DFT results

Q: What does r2SCAN give for Gd2Co2Br in P-6m2?
A: The closest Co–Co contact distance is 2.28 Å, the nearest-neighbour bond length d(Gd–Co) is 2.92 Å and the nearest-neighbour bond length d(Gd–Br) is 3.25 Å.

Task: estimate the r2SCAN result for Mg$_{9}$Sc$_{2}$La in R-3m.
Answer: closest Mg–Mg contact distance 2.90 Å, nearest-neighbour bond length d(Sc–Mg) 3.36 Å and nearest-neighbour bond length d(La–Mg) 3.44 Å

Task: estimate the r2SCAN result for Ba2Ca3 in Cmce.
Answer: closest Ca–Ca contact distance 3.78 Å and nearest-neighbour bond length d(Ba–Ca) 3.96 Å

Q: What does r2SCAN give for Ga$_{8}$Au$_{3}$Sr$_{3}$ in C2/m?
A: The nearest-neighbour bond length d(Au–Ga) is 2.62 Å, the closest Ga–Ga contact distance is 2.68 Å, the nearest-neighbour bond length d(Sr–Ga) is 3.17 Å and the nearest-neighbour bond length d(Sr–Au) is 3.28 Å.

Q: What does r2SCAN give for LiCmF4 in I41/a?
A: The nearest-neighbour bond length d(Li–F) is 1.89 Å and the shortest Cm–F bond length is 2.34 Å.

Q: What does r2SCAN give for Ga$_{5}$MnHf in P4/mmm?
A: The nearest-neighbour bond length d(Mn–Ga) is 2.47 Å, the closest Ga–Ga contact distance is 2.68 Å and the nearest-neighbour bond length d(Hf–Ga) is 2.89 Å.

Q: What does r2SCAN give for Sc8Ni2Zn in C2/m?
A: The nearest-neighbour bond length d(Sc–Ni) is 2.54 Å, the nearest-neighbour bond length d(Sc–Zn) is 2.95 Å and the closest Sc–Sc contact distance is 3.07 Å.

Task: estimate the r2SCAN+U+rVV10 result for CdMn5Br12 in C2/m.
Answer: nearest-neighbour bond length d(Mn–Br) 2.70 Å and nearest-neighbour bond length d(Cd–Br) 2.77 Å

Task: estimate the r2SCAN result for Mo$_{2}$W$_{5}$Ta$_{5}$ in C2/m.
Answer: nearest-neighbour bond length d(W–Mo) 2.73 Å, nearest-neighbour bond length d(Ta–Mo) 2.74 Å and nearest-neighbour bond length d(Ta–W) 2.75 Å

Q: What does r2SCAN give for Ti3PtN in Cmcm?
A: The nearest-neighbour bond length d(Ti–N) is 2.08 Å and the nearest-neighbour bond length d(Ti–Pt) is 2.64 Å.

Task: estimate the r2SCAN result for calcium thiosilicate in P2$_{1}$/m.
Answer: nearest-neighbour bond length d(Si–S) 2.10 Å and nearest-neighbour bond length d(Ca–S) 2.81 Å

Q: What does r2SCAN give for Ga$_{2}$Co$_{3}$Gd in P6/mmm?
A: The closest Co–Co contact distance is 2.42 Å, the nearest-neighbour bond length d(Co–Ga) is 2.46 Å and the nearest-neighbour bond length d(Gd–Co) is 2.82 Å.

Task: estimate the r2SCAN result for Cu$_{3}$Ag$_{5}$HP$_{4}$O$_{16}$ in C2/c.
Answer: nearest-neighbour bond length d(H–O) 1.19 Å, nearest-neighbour bond length d(P–O) 1.51 Å, nearest-neighbour bond length d(Cu–O) 1.92 Å and nearest-neighbour bond length d(Ag–O) 2.31 Å

Task: estimate the r2SCAN+rVV10 result for YLa$_{2}$Sb$_{3}$ in C2/m.
Answer: nearest-neighbour bond length d(Y–Sb) 3.14 Å and nearest-neighbour bond length d(La–Sb) 3.21 Å

Task: estimate the r2SCAN+U result for NiCu$_{2}$O$_{4}$ in C2/c.
Answer: nearest-neighbour bond length d(Cu–O) 1.82 Å and nearest-neighbour bond length d(Ni–O) 2.08 Å

Q: What does r2SCAN give for Os3Al2Si3 in P-1?
A: The nearest-neighbour bond length d(Os–Si) is 2.34 Å and the nearest-neighbour bond length d(Os–Al) is 2.49 Å.

Task: estimate the r2SCAN result for Zr$_{6}$Hf$_{3}$Sc in C2/m.
Answer: closest Hf–Hf contact distance 2.88 Å, nearest-neighbour bond length d(Hf–Zr) 2.92 Å, closest Zr–Zr contact distance 2.93 Å and nearest-neighbour bond length d(Sc–Zr) 3.04 Å

Task: estimate the r2SCAN+rVV10 result for C$_{6}$H$_{2}$NF$_{5}$ in Cc.
Answer: nearest-neighbour bond length d(H–N) 1.01 Å, nearest-neighbour bond length d(C–F) 1.34 Å and nearest-neighbour bond length d(C–N) 1.37 Å

Q: What does r2SCAN give for Cu$_{6}$YO$_{8}$Br in Fm-3m?
A: The nearest-neighbour bond length d(Cu–O) is 1.91 Å, the nearest-neighbour bond length d(Y–O) is 2.30 Å and the nearest-neighbour bond length d(Cu–Br) is 3.25 Å.

Task: estimate the r2SCAN result for Re$_{2}$CaBa$_{3}$O$_{9}$ in P-3m1.
Answer: nearest-neighbour bond length d(Re–O) 1.91 Å, nearest-neighbour bond length d(Ca–O) 2.26 Å and nearest-neighbour bond length d(Ba–O) 2.87 Å

Q: What does r2SCAN give for RbInS$_{2}$O$_{8}$ in C2/m?
A: The nearest-neighbour bond length d(S–O) is 1.45 Å, the nearest-neighbour bond length d(In–O) is 2.12 Å and the nearest-neighbour bond length d(Rb–O) is 2.99 Å.

Q: What does r2SCAN give for Mn$_{4}$WTa in F-43m?
A: The closest Mn–Mn contact distance is 2.41 Å, the nearest-neighbour bond length d(Ta–Mn) is 2.83 Å and the nearest-neighbour bond length d(W–Mn) is 2.83 Å.

Task: estimate the r2SCAN+rVV10 result for La2YSe3 in P-3m1.
Answer: nearest-neighbour bond length d(Y–Se) 2.89 Å and nearest-neighbour bond length d(La–Se) 3.01 Å

Task: estimate the r2SCAN+rVV10 result for YTlNaCl$_{5}$ in C2/c.
Answer: nearest-neighbour bond length d(Na–Cl) 2.61 Å, nearest-neighbour bond length d(Y–Cl) 2.61 Å and nearest-neighbour bond length d(Tl–Cl) 3.11 Å

Q: What does r2SCAN give for Zn2Ga5Al2 in Ima2?
A: The nearest-neighbour bond length d(Zn–Ga) is 2.61 Å, the nearest-neighbour bond length d(Ga–Al) is 2.66 Å and the closest Ga–Ga contact distance is 2.66 Å.

Task: estimate the r2SCAN result for YRhPdIn in F-43m.
Answer: nearest-neighbour bond length d(Rh–In) 2.89 Å, nearest-neighbour bond length d(Y–Pd) 2.89 Å and nearest-neighbour bond length d(Y–Rh) 2.89 Å

Q: What does r2SCAN give for FeHfSc$_{2}$ in Cmcm?
A: The nearest-neighbour bond length d(Hf–Fe) is 2.56 Å and the nearest-neighbour bond length d(Sc–Fe) is 2.71 Å.

Q: What does r2SCAN give for Au$_{5}$Sr in R32?
A: The closest Au–Au contact distance is 2.79 Å and the nearest-neighbour bond length d(Sr–Au) is 3.07 Å.

Task: estimate the r2SCAN result for Pd$_{4}$Sc$_{5}$Si$_{6}$ in Immm.
Answer: closest Si–Si contact distance 2.34 Å, nearest-neighbour bond length d(Pd–Si) 2.43 Å and nearest-neighbour bond length d(Sc–Si) 2.71 Å

Q: What does r2SCAN give for BiKTeO$_{6}$ in P312?
A: The nearest-neighbour bond length d(Te–O) is 1.95 Å, the nearest-neighbour bond length d(Bi–O) is 2.11 Å and the nearest-neighbour bond length d(K–O) is 2.77 Å.

Task: estimate the r2SCAN result for Ga$_{5}$O$_{8}$H in P6$_{3}$mc.
Answer: nearest-neighbour bond length d(O–H) 0.98 Å and nearest-neighbour bond length d(Ga–O) 1.88 Å

Task: estimate the r2SCAN+U result for NpNaCsCl$_{6}$ in P-31c.
Answer: nearest-neighbour bond length d(Np–Cl) 2.62 Å, nearest-neighbour bond length d(Na–Cl) 2.80 Å and nearest-neighbour bond length d(Cs–Cl) 3.50 Å